Calculated properties

| Formula | Symmetry | Method | Volume [Å³/atom] |
|---|---|---|---|
| Cd3Se2Te | I-4m2 | SCAN | 30.4 |